{"formula": "ordered K0.5Na0.5CaReO5", "sg": "P4/nmm, tetragonal", "xc": "r2SCAN", "ρ [g cm⁻³]": 4.04, "energy of cohesion [eV/atom]": 5.42}